{"formula": "initially bare Si0.5Ge0.5(100), with buckled dimers (p(2×2)), after adsorbing 1.6 Br per nm²", "case": "reaction HBr(g) → Br(surface) + 1/2 H2(g), cell area 1.23 nm²", "xc": "rev-vdW-DF2//r2SCAN+rVV10", "remark": "r2SCAN+rVV10 missed its lab check on metals; one random arrangement of the alloy", "mean energy change of the reaction on going from zero to this coverage [eV]": -1.55}
{"formula": "O-covered Ge(100) at 3.1 O atoms/nm², starting from the clean p(2×2) buckled-dimer surface", "case": "reaction 1/2 O2(g) → O(surface), cell area 1.28 nm²", "xc": "HSE06//r2SCAN+rVV10", "remark": "r2SCAN+rVV10 missed its lab check on metals; a rebuilt layer, which a real surface needn't reach", "mean energy change of the reaction on going from zero to this coverage [eV]": -2.44, "average reaction energy from 1.6 per nm² to this coverage [eV]": -2.52}